formation of the CO⁺/RuBr(CO)₂⁻ ion pair in electron collisions with free RuBr(CO)₃ molecules by PBE0-D3(BJ)//ωB97X-D3(BJ) (remark: not checked against measurements) => 0 K thermochemical limit for the reaction 12.68 eV
gaseous PtOCl, name: chlorooxoplatinum by ωB97M-V without VV10//ωB97X-D3(BJ) (remark: a ground state's spin is unsure; spin-contaminated) => net dipole moment 0.83 D
gas-phase silylation Ru(MeCp)2 + SiH4 → Ru(MeCp)(SiH3) + MeCpH, MeCpH: 1-methylcyclopentadiene by ωB97X-D3(BJ) => entropy change of the reaction at 298 K and 1 bar 70.9 J/(mol K), zero-point vibrational energy contribution to the heat of reaction -1.5 kJ/mol
surface reaction CH₂CHCCH(ads) + O(ads) → CHCHCCH(ads) + OH(ads) on Rh(211) by rev-vdW-DF2 (remark: not checked against measurements) => reaction energy at infinite separation of the adsorbed species -0.15 eV